Q: What does DFT (r2SCAN) give for the Cu-O pair (Cu on Ru's site and interstitial O) in AlRu [No. 221] (CsCl structure type, 108 lattice sites, pair separation 4.71 Å, no common host nearest neighbours, O with 2 Al and 3 Ru nearest neighbours)?
A: The relaxation volume difference ΔΩ_rel (pair minus sum of isolated defects) is 0.0 Å³, the largest displacement among the host lattice atoms is 0.32 Å, the Bader charge on Cu is -0.68 e, the d_min(Cu-Al) is 2.63 Å, the displacement of Cu from the ideal lattice site is 0.02 Å and the Bader charge on O is -1.42 e.

Q: What does DFT (r2SCAN) give for the Ta-H pair (Ta on Mo's site and interstitial H) in Mo [Im-3m] (108-site supercell, 2.85 Å apart, sharing 2 host neighbours, H beside 4 Mo)?
A: The relaxation volume difference ΔΩ_rel (pair minus sum of isolated defects) is 0.0 Å³, the largest displacement among the host lattice atoms is 0.08 Å, the Bader charge on Ta is 0.62 e, the d_min(Ta-Mo) is 2.75 Å, the displacement of Ta from the ideal lattice site is 0.01 Å and the Bader charge on H is -0.53 e.

Task: estimate the DFT (r2SCAN) result for the Mn-H pair (Mn on Ru's site and interstitial H) in Ru [No. 194] (separated by 3.30 Å, 3 host atoms adjacent to both, 6 Ru around H, 96-site supercell).
Answer: relaxation volume difference ΔΩ_rel (pair minus sum of isolated defects) -0.1 Å³, largest displacement among the host lattice atoms 0.04 Å, Bader charge on Mn 0.69 e, d_min(Mn-Ru) 2.64 Å, displacement of Mn from the ideal lattice site 0.01 Å and Bader charge on H -0.20 e

Q: What does DFT (r2SCAN) give for the Si-C pair (Si on Cu's site and interstitial C) in CuAl2 [I4/mcm] (θ phase structure, 96-site supercell, 3.22 Å apart, sharing no host neighbours, C beside 4 Al)?
A: The relaxation volume difference ΔΩ_rel (pair minus sum of isolated defects) is 0.1 Å³, the largest displacement among the host lattice atoms is 0.21 Å, the Bader charge on Si is -1.93 e, the d_min(Si-Cu) is 2.34 Å, the displacement of Si from the ideal lattice site is 0.10 Å and the Bader charge on C is -2.65 e.

Task: estimate the DFT (r2SCAN) result for the Al-W pair (Al on Cu's site and W on Cu's site) in Cu [Fm-3m] (108-site supercell, 4.42 Å apart, on lattice sites 4.37 Å apart, sharing 2 host neighbours).
Answer: relaxation volume difference ΔΩ_rel (pair minus sum of isolated defects) 0.0 Å³, largest displacement among the host lattice atoms 0.05 Å, Bader charge on Al 1.76 e, d_min(Al-Cu) 2.53 Å, displacement of Al from the ideal lattice site 0.03 Å and Bader charge on W 0.55 e

Task: estimate the DFT (r2SCAN) result for the Ti-Ti pair (Ti on Co's site) in Co [No. 225] (108-site supercell, 3.44 Å apart on lattice sites 3.51 Å apart, 4 shared host neighbours, parallel moments).
Answer: relaxation volume difference ΔΩ_rel (pair minus sum of isolated defects) -0.4 Å³, largest displacement among the host lattice atoms 0.09 Å, Bader charge on Ti 1.32 e, d_min(Ti-Co) 2.52 Å and displacement of Ti from the ideal lattice site 0.04 Å

Q: What does DFT (r2SCAN) give for the H-N pair (interstitial H and interstitial N) in Rh [No. 225] (108-site cell, pair separation 4.66 Å, no common host neighbours, H with 6 and N with 6 Rh neighbours)?
A: The relaxation volume difference ΔΩ_rel (pair minus sum of isolated defects) is 0.0 Å³, the largest displacement among the host lattice atoms is 0.11 Å, the Bader charge on H is -0.08 e, the d_min(H-Rh) is 1.92 Å, the Bader charge on N is -0.88 e and the d_min(N-Rh) is 2.00 Å.